First-principles data

At the r2SCAN level, Cu2Sc2Se2TeS (space group No. 1) shows a theoretical direct band gap of 0.724 eV. At the DD-RSH-CAM level, Ba2GaVO6 (space group Fm-3m) shows a theoretical direct band gap of 3.788 eV. At the r2SCAN level, BaLaNiBiO6 (space group No. 8) (remark: doubtful: the gap is so narrow that the bands may be crossed or inverted) shows a theoretical direct band gap of 0.161 eV. At the r2SCAN level, Sc2GaAlN4 (space group No. 82) (ε = +3% along [110], all other strain components zero) shows a theoretical direct band gap of 3.311 eV.